DFT results

When a surface Y atom (bonded to 6 O, and to Cl of the adsorbate; 0.9 Å below the adsorbate-free surface's top heavy atom) beside reacted MoO2Cl2 (split into ClMoO2 (on O and Y) and Cl (on Y)) on hydroxyl-terminated bixbyite Y2O3(111) with 3.1 bridging OH groups per square nanometer (surface coverage 0.52 nm⁻²) is calculated with PBEsol ΔSCF on r2SCAN+rVV10 geometries (remark: its lab check passed, but had no case like this; other products may be lower; less sure for a transition metal in a compound), the EB(Y 3d5/2) − EB(substrate Y 3d5/2) is 0.50 eV.